Computed values

- ReB3 in R-3m, -1.5% biaxial strain in the (0001) plane: LDA D(E) averaged from about 0.2 eV below to about 0.2 eV above E_F 0.303 states/eV per atom
- Ti3MoRu3Co in P4mm: BLYP (remark: doubtful: the run may have ended in a false, metastable or unconverged electronic or spin state) net spin moment 0.00 μB per atom
- C2N4O4S3 in C2/c, under 1.5 GPa pressure: rVV10 minimum optical phonon frequency ω_min at the Γ point (imaginary modes negative) 48.60 cm^-1
- ordered Si0.125Ge0.875 in P-4m2, under 3 GPa pressure: r²SCAN relative change in volume ΔV/V_0 -3.605 %